First-principles data

[DFT (LDA)] ScTi₂Nb₃Mo₃Ga₃ (Cmm2) (remark: doubtful: it includes the strain energy of another functional's geometry): formation energy referenced to the P4mm phases of TiNbMoGa and ScNbMoGa = 3.982 meV per atom